Calculated properties

Compound	Symmetry	Case	Method	Remark	Result
beta-Si₃N₄	No. 176	hydrogen interstitial adjacent to magnesium incorporated on the silicon sublattice, charge 0, spin 1/2, about Cs symmetry, nucleus: Si with 4 N at 1.72 to 1.74 Å, 1.74 Å from the atom with the most spin	PBEsol on HSE06 geometries	-	N↑ − N↓ in the atom's Voronoi cell 0.002 electrons
a free-standing (101) film of 5 cation layers cut from monoclinic (P21/c) ZrO2	-	bare	r²SCAN on r²SCAN+rVV10 geometries	not checked against measurements	surface energy σ (mean of both faces) 1.68 J m-2; energy with respect to the bulk monoclinic (P21/c) phase 871.3 meV per cation; absolute value of the vacuum-level discontinuity across the film 0.00 eV
zinc-blende AlAs	-	oxygen incorporated on the arsenic sublattice, charge state +1, O relaxed off-center	HSE06 hybrid DFT	-	O self-force constant along the softest principal axis 5.7 eV/Å²; intermediate principal value of the onsite force-constant tensor Φ_ii of the oxygen atom 10.5 eV/Å²; on-site IFC of O (stiffest axis) 10.5 eV/Å²
Cl/GaAs(110) with 4.4 Cl atoms nm⁻² adsorbed on the originally clean surface	-	removal of one surface atom as GaCl(g), 1.35 nm^2 surface supercell	rev-vdW-DF2//r²SCAN+rVV10	not checked against measurements; a rebuilt layer, which a real surface needn't reach; an upper bound	energy cost of removal at the easiest site found, with any ligands abstracted from the surface 2.54 eV